DFT results

HISS predicts that a (001)-oriented surface of LaSeO3F in P2_1/m (13.4 Å thick layer) has an electron affinity χ of 0.80 eV.

PET-OMAD-S (machine-learned potential) predicts that PtAu8Ag6 in R-3 has an isotropic shear modulus μ (Hill approximation) of 13.24 GPa, a VRH Young's modulus of 38.54 GPa, a single-crystal elastic constant C11 of 177.5 GPa, a single-crystal elastic constant C12 of 129.9 GPa, a single-crystal elastic constant C13 of 119.7 GPa and a single-crystal elastic constant C33 of 199.9 GPa.

HISS predicts that the (010) surface of BeZnS2 in Cm (7.2 Å film) has a calculated E_g (direct) of 5.021 eV.

HSE06 predicts that a neutral Sc-on-Cu antisite in Sc2PdCu in P4/mmm (32-atom cell) has a density of states within about 0.4 eV of the Fermi energy of 0.528 states/eV per atom.

r²SCAN gives a neutral Sb vacancy (site 5 of 5) in In6GaAs2Sb5 in Cm (42-atom cell) a mean outward displacement of first-shell atoms from the defect site of -0.402 angstrom and a max. displacement of host atoms of 0.592 angstrom.

r²SCAN gives YBiO4 in C2/c a direction-averaged hole mass m_h (harmonic mean) of 3.309 m0.

HSE06+D3(BJ) gives a Si substitutional on Bi (site 1 of 3) in Bi3InSe6 in Cm (1 out of 9) (remark: doubtful: it includes the strain energy of another functional's geometry) a ΔE_sub of 0.99 eV.

r²SCAN predicts that a Co substitutional on Ni in Ti4Pt3NiGe4 in R3m (1 out of 4) has a ΔE_sub of 0.58 eV.

HSE06 predicts that Ca5N2Se2 in C2/m has a unit-cell edge length a of 13.30 angstrom, a cell length b of 4.725 angstrom, a lattice parameter c of 7.612 angstrom, a crystal density of 3.256 g/cm3, a mean nearest-neighbour distance of 2.509 angstrom and an average distance d_avg from Se to the 7 nearest atoms of 2.981 angstrom.

MS-B86bl predicts that Ge7Si5 in Pm has a calculated largest eigenvalue gap in the neighborhood of the Fermi level of 0.652 eV and a calculated occupied-unoccupied gap of 0.652 eV.

HSE06 predicts that a neutral Zn vacancy defect in ZrMoZn4 in F-43m (24-atom supercell, referenced to the pure elements) (remark: doubtful: it includes the strain energy of another functional's geometry) has a defect formation enthalpy ΔH_f of 2.00 eV.

r2SCAN+D3(BJ)-ATM predicts that a (100)-oriented surface of NbSiC2 in Pmn2_1 (7.9 Å thick layer) has a density of states within about 0.2 eV of the Fermi energy of 0.345 states/eV per atom.

r²SCAN predicts that In4Ga2PAs5 in Pmm2 has a unit-cell edge length a of 4.177 angstrom, a cell length b of 4.189 angstrom and a lattice parameter c of 17.86 angstrom.

r2SCAN+SOC gives a neutral Hf vacancy (site 3 of 4) in Hf3TiC2N2 in C2/m (48-atom cell, from the pure elements) (remark: doubtful: it includes the strain energy of another functional's geometry) a defect formation enthalpy ΔH_f of 2.52 eV.

SOGGA11 gives Hf2CoCu3Al2 in P3m1 a density of states within about 0.4 eV of the Fermi energy of 0.521 states/eV per atom.

HSE06 gives a sheet of BiSb3S3Te3 (remark: doubtful) an electron affinity χ of 4.44 eV.

MACE-MPA-0 (machine-learned potential) predicts that SnPbSb2O4Cl2 in Amm2 (remark: doubtful: the cell and its end members may not have kept one structure) has a mixing energy relative to PbSbO2Cl and SnSbO2Cl in the Cmcm structure of -4.008 meV atom⁻¹.

PET-OMat-S+D3(BJ) (machine-learned potential) predicts that the (100) surface of CdHg4S2Se3 in Imm2 (8.5 Å film) has a surface energy per unit area of 0.33 J/m².

PBEsol gives a (10-10)-oriented surface of InBiSe2 in R-3m (11.0 Å thick layer) a mean nearest-neighbour distance of 2.840 angstrom, a film thickness measured between the outermost atomic centers of 9.621 angstrom and a smallest interatomic separation of 2.701 angstrom.

LDA gives a (100)-oriented surface of Ti4CO5 in C2/m (18.3 Å thick layer) a work function Φ of 3.80 eV.

AM05 gives Ru3IrCo3 in P3m1 (remark: doubtful: it includes the strain energy of another functional's geometry) a formation energy from the elements of 0.10 eV atom⁻¹.

LDA predicts that a neutral Zr vacancy defect in ZrSnPtS6 in Cm (36-atom supercell, referenced to the pure elements) (remark: doubtful: it includes the strain energy of another functional's geometry) has a defect formation enthalpy ΔH_f of 7.88 eV.

HSE06 predicts that In2Ga2Al2AsSb5 in P1 has an atomic volume of 29.8 Å^3/atom.

HISS gives a (100) film of CaMgGa2Al (about 11 Å thick, with In for the outermost Al) a work function Φ of 4.10 eV.

r²SCAN predicts that a (100)-oriented surface of Rb2NiBr5 in I4mm (11.1 Å thick layer) has a surface energy per unit area of 0.14 J/m².

PBEsol gives a thin (110)-oriented layer of Y2NiIn (ca. 7 Å thick, in the ordered crystal's own setting, outermost In sites occupied by Al) a work function Φ of 3.35 eV.

r2SCAN+rVV10 gives Mg substituting for Si in CdI2-type SiS2 in P-3m1 (4.17% Mg) a unit-cell edge length a of 3.287 angstrom, a lattice parameter c of 5.901 angstrom, a mean dopant-site bond length (CN = 6) of 2.495 angstrom and an atomic volume change ΔΩ/Ω_0 of 0.505 %.

HSE06 gives HfZr5N3 in Cmmm a density of states within about 0.4 eV of the Fermi energy of 0.349 states/eV per atom.

HSE03 predicts that a neutral Ti-on-Ir antisite in TiIr2In in P4/mmm (32-atom cell) has a density of states within about 0.4 eV of the Fermi energy of 0.367 states/eV per atom.

PBEsol gives IrNiCu2 in P4mm a softest optical mode frequency at q = 0 (negative if unstable) of 115.0 cm^-1.

PBEsol gives a neutral Se-on-Ni antisite defect (4-fold site) in PdNi5Se8 in I-4m2 (28 atoms per supercell) a density of states within about 0.4 eV of the Fermi energy of 0.540 states/eV per atom.

BEEF-vdW predicts that a (100)-oriented surface of RaPo3 in P4/mbm (4.1 Å thick layer) has an electron affinity χ of 3.92 eV.